{"compound": "BiAlZn2O6", "space_group": "R3, rhombohedral", "method": "SevenNet-l3i5 (machine-learned potential)", "bulk modulus [GPa]": 166}
{"compound": "Sn3GeSe4", "space_group": "Pm, monoclinic", "method": "rVV10", "lowest optical phonon at the zone centre (negative if imaginary) [cm⁻¹]": 24.35}
{"compound": "VAg", "space_group": "P4/nmm", "system": "at 16 GPa", "method": "r2SCAN meta-GGA", "density of states within about 0.2 eV of the Fermi level [states/eV per atom]": 0.876, "mean Fermi velocity [10⁵ m/s]": 3.386}
{"compound": "Hg8S6SeTe", "space_group": "R3m, rhombohedral", "method": "Stillinger-Weber (force field)", "shear modulus (Hill average) [GPa]": 20.84, "Young's modulus (Hill average) [GPa]": 56.24, "elastic constant C11 [GPa]": 91.55, "elastic constant C12 [GPa]": 48.36, "elastic constant C13 [GPa]": 45.56, "elastic constant C33 [GPa]": 97.00}
{"compound": "TiTaNbAl5", "space_group": "P4/mmm", "method": "AM05", "energy of formation [eV/atom]": -0.3}
{"compound": "VInF3", "space_group": "Pm-3m", "system": "-3% biaxial strain in the (111) plane", "method": "DFT (PBEsol)", "highest zone-centre vibration of the computed cell [cm⁻¹]": 475.2, "largest spin moment on one atom [μB]": 2.276, "energy relative to the unstrained cell [meV/atom]": 2.671, "mean in-plane stress, positive in tension [GPa]": -1.337}
{"compound": "Pd2Ta", "space_group": "I4/mmm, tetragonal", "method": "DFT-LDA", "remark": "without LO-TO splitting", "top optical phonon [cm-1]": 222}
{"compound": "InV2", "space_group": "I4/mmm, tetragonal", "method": "N12", "lowest optical phonon at the zone centre (negative if imaginary) [cm⁻¹]": 155.3}
{"compound": "hexagonal La2O3", "method": "HSE06 hybrid DFT", "calculated smallest direct gap [eV]": 5.363, "expt.": "La2O3 (C-form, Ia-3): optical gap = 5.6 eV (film, onset of strong absorption, UV absorption edge)"}
{"compound": "AlIn4CuSe8", "space_group": "P-42m, tetragonal", "method": "PET-OMat-S (machine-learned potential)", "volume [Å³/atom]": 29}
{"compound": "RuWTa2", "space_group": "F-43m, cubic", "method": "r2SCAN meta-GGA", "calculated band gap [eV]": 0.0}
{"compound": "Pb3SnIr2", "space_group": "Pn-3m, cubic", "system": "+4.5% shear, axes [001] and [110]", "method": "r2SCAN meta-GGA", "mean distance to the nearest neighbour [Å]": 2.816, "shortest distance from Ir to its first shell of neighbours [Å]": 2.809, "longest distance from Ir to its first shell of neighbours [Å]": 2.890}